According to harmonic transition-state theory on optB88-vdW//rev-vdW-DF2, CH3OH* dissociation to CH3* + OH* on Ru(10-15) with 1.8 acac/nm² preadsorbed (1.69 nm² cell, acac: acetylacetonate) (remark: the same calculation in rev-vdW-DF2 missed its lab check on clean surfaces' barriers; the barrier may be too high, as the path starts above the reactants' lowest state) has a log₁₀ of the forward rate constant kf (s⁻¹) at 200 °C of -6.0, a log₁₀ of the forward rate constant kf (s⁻¹) at 300 °C of -2.7, a log₁₀ of the forward rate constant kf (s⁻¹) at 400 °C of -0.4, a log₁₀(k_−1/s⁻¹), reverse step, per site with θ = 1 for each reacting adsorbate, T = 300 °C of -12.6 and a log10 of the reactive sticking probability at 300 °C, assuming no blocking by the layer of -7.3.
According to harmonic transition-state theory on optB88-vdW//rev-vdW-DF2, the reaction Ir(C2H4)2(acac)* → Ir(C2H4)2* + acac* on Ir(111) precovered with 6.2 CH3 per nm² (1.61 nm² cell, acac: acetylacetonate) (remark: the same calculation in rev-vdW-DF2 missed its lab check on clean surfaces' barriers; may be too fast, as any rise to the separated fragments isn't counted) has a log₁₀ of the forward rate constant kf (s⁻¹) at 200 °C of -8.4, a log₁₀ of the forward rate constant kf (s⁻¹) at 300 °C of -5.2, a log₁₀ of the forward rate constant kf (s⁻¹) at 400 °C of -2.9 and a log10 of the reactive sticking probability at 300 °C, assuming no blocking by the layer of -15.3.
At the harmonic transition-state theory on r²SCAN+rVV10//rev-vdW-DF2 level, the elementary step RhCl(CO)2* → Rh(CO)2* + Cl* on CH3-covered Rh(211) with 7.5 preadsorbed CH3 per nm² (slab cell with a surface area of 1.07 nm²) (remark: the same calculation in rev-vdW-DF2 missed its lab check on clean surfaces' barriers; the layer rearranges into a higher form than its reference, and a lower one may exist; the barrier may be too high, as the path starts above the reactants' lowest state; the saddle has no imaginary mode on a rigid slab; the slab's lower magnetic state isn't used; may be too fast, as any rise to the separated fragments isn't counted) shows a log₁₀ of the forward rate constant kf (s⁻¹) at 200 °C of 8.4, a log₁₀ of the forward rate constant kf (s⁻¹) at 300 °C of 9.1 and a log₁₀ of the forward rate constant kf (s⁻¹) at 400 °C of 9.6.